* Sc<sub>3</sub>As<sub>2</sub>S, (010) surface slab, around 8 angstroms thick, outermost scandium swapped out for aluminum: GGA-PBEsol computed bandgap 0.0 eV
* InSb<sub>3</sub>Se<sub>4</sub>Te<sub>2</sub>, 2D form: HSE06 hybrid DFT (remark: doubtful) EA 4.8 eV
* CoNi<sub>3</sub>Cu<sub>2</sub>Al<sub>6</sub> (Amm2, No. 38), aluminum-site lead (next to 6 Al, 2 Cu and 6 Ni), sublattice concentration 1/12: HSE06 hybrid DFT substitution energy E<sub>sub</sub> 2.6 eV
* Ti<sub>4</sub>CSb<sub>2</sub> (001) (I4/mmm, No. 139), 14.0 Å thin film: HSE06 hybrid DFT density of states within about 0.2 eV of the Fermi energy 0.534 states/eV per atom
* Cd<sub>3</sub>ZnS<sub>3</sub>Te (Cm, No. 8): PET-MAD-S 1.6 (machine-learned potential) (remark: without LO-TO splitting) top zone-centre optical mode 296 cm-1
* Zn2OSe (I-42d): SevenNet-l3i5 (machine-learned potential) frequency of the lowest Γ-point optical mode (negative values denote imaginary frequencies) 78.42 cm-1
* dititanium carbide (I4<sub>1</sub>/amd, No. 141), carbon-site germanium, sublattice concentration 1/8: GGA-PBEsol density of states within about 0.4 eV of the Fermi energy 0.617 states/eV per atom
* Rh<sub>3</sub>Ni (110) (Pmmm, No. 47), 4.3 Å thin film: HSEsol (remark: doubtful) magnetization M 1.3 μ_B/atom
* CsAuC<sub>2</sub> (C2/m, No. 12): GAM V/N 31 A^3/atom
* B<sub>5</sub>N<sub>3</sub>P<sub>2</sub> (R3m, No. 160), neutral nitrogen vacancy defect (site 3 of 3), 40 atoms/cell: r2SCAN meta-GGA average outward movement of the atoms coordinating the defect site -0.393 Å, maximum displacement of a host atom from its unrelaxed position 1.593 Å
* LiBa<sub>2</sub>CuP<sub>2</sub> (P-6m2, No. 187), lithium-site zinc, sublattice concentration 1/4: SevenNet-l3i5+D3(BJ) (machine-learned potential) substitution energy E<sub>sub</sub> 0.1 eV
* Sc<sub>3</sub>GeTe<sub>2</sub> (010) (Fddd, No. 70), 8.5 Å thin film: r2SCAN meta-GGA work function Φ 3.5 eV
* YbNi2Sn (Pm-3m): HSE06 hybrid DFT ΔH<sub>f</sub> -0.2 eV/atom
* Zn2SiO4 (I-42d), Ca substituting for Zn, 1 in 8: GGA-PBEsol substitution energy E<sub>sub</sub> -3.2 eV
* Hf<sub>2</sub>RuRh (Fm-3m, No. 225), rhodium-site palladium, sublattice concentration 1/8: GGA-PBEsol substitution energy E<sub>sub</sub> 0.5 eV
* SrGd<sub>2</sub>O<sub>4</sub> (Fd-3m, No. 227), strontium-site potassium, sublattice concentration 1/4: GGA-PBEsol substitution energy E<sub>sub</sub> 4.2 eV